SCAN run on rhenium ditelluride in Pa-3, no. 205 (remark: doubtful: it includes the strain energy of another functional's geometry) finished: energy relative to the trigonal prismatic (2H) structure = 36.62 meV/atom